Calculated properties

* TaMg₂N₃ (C2/c, no. 15): r2SCAN minimum Ta–neighbor distance d_min 1.919 Å